DFT results

formula	space group	case	functional	remark	result
monoclinic (P21/c) HfO2 with Si on 3.12% of the cation sites	-	stress-free, one quasi-random Hf31SiO64 cell	DFT (r2SCAN)	not checked against measurements	mean optical permittivity 4.51
HfO2 in non-crystalline form	-	reaction Hf-O + NH3 → Hf-NH2 + H-O of one molecule with one Hf-O bond, one typical bond, r = 2.25 Å, θ(Hf–O–Hf) = 106°/140° to it, nearest neighbors of attacked Hf: 6 O, of leaving O: 3 Hf	transition-state theory on r²SCAN+rVV10	not checked against measurements; a learned potential made the glass; other bonds change too; may be several orders of magnitude too high; the search is unsure in glasses with a metal; includes the molecule's move from another atom, where it may react more easily; the attacked bond doesn't fully break; no tunnelling or back reaction	log10 of the rate constant in s⁻¹ (once the molecule is beside the bond, 25 °C) -15.1
lithium germanide LiGe	I41/a	geometry optimized at the r²SCAN level	r²SCAN+SOC	its Fermi surface is small, so slight doping could change this greatly	mean Fermi velocity 4.25 ×10⁵ m/s
reaction Rh(Me-amd)* → Rh(CH3NC(CH3)NCH2)* + H* on Al/Rh-terminated RhAl(110)	-	Me-amd: N,N'-dimethylacetamidinate	RPBE//rev-vdW-DF2	the barrier may be too low, as DFT didn't follow the whole path	activation barrier from the adsorbed reactant 0.41 eV
aqueous half-reaction [Fe(C2H7NO)(H2O)5]³⁺ + e⁻ ⇌ [Fe(C2H7NO)(H2O)4]²⁺ + H2O	-	ligand, in any protonation state: ethanolamine	ωB97M-V/C-PCM//B3LYP-D4 with no outer waters and a literature proton hydration energy	the same calculation in ωB97M-V/SMD missed its lab check	standard reduction potential vs SHE 1.93 V
the reaction CH3CCH3* → CH3CCH2* + H* on N/Ti-terminated TiN(100)	-	-	optB88-vdW//rev-vdW-DF2	not checked against measurements	reaction energy (each species adsorbed separately) 0.20 eV
an O vacancy in amorphous In-Ga-Zn oxide (In:Ga:Zn = 1:3:2)	-	mean over O sites bonded to 1 In + 3 Zn	DFT (r2SCAN)	a learned potential made the glass; not checked against measurements	energy relative to the average O site (charge +2) -0.37 eV
wurtzite ZnO	-	H_i–N_O pair, charge +1, spin 1/2, about Cs symmetry, nucleus: Zn with 3 O at 1.89 to 1.91 Å, 1 H at 2.17 Å and 1 N at 2.30 Å, 2.3 Å from the atom with the most spin	hybrid DFT (HSE06)	the isotropic part lacks core polarization	principal ⁶⁷Zn hyperfine value (smallest in size) -25.8 MHz; principal ⁶⁷Zn hyperfine value (middle in size) -44.0 MHz; principal ⁶⁷Zn hyperfine value (largest in size) -45.5 MHz